DFT results

Formula  System  Theory  Remark  Electron barrier height for polarization directed away from the interface [eV]  Conduction-band offset from the electrode Fermi level (P toward the interface) [eV]  Hole SBH at the interface on the tail side of the polarization vector [eV]  Hole barrier height for polarization directed toward the interface [eV]
ferroelectric o-phase (Pca21) ZrO<sub>2</sub> (001) layer between two grounded Ti-terminated TiN (111) contacts  8 cation planes thick, rock-salt TiN strained to fit the film, abrupt single-domain model, polarization counted from cubic fluorite, with 1/2 O added and 1/2 H added for each outermost cation at its top interface, polarized away from the top interface  r2SCAN+rVV10  the same calculation in HSE06 missed its lab check; a band edge is near the Fermi level in r2SCAN+rVV10, so carriers may spill into the film; electrons in the film probably pin an interface's barrier  0.81  0.22  3.61  4.20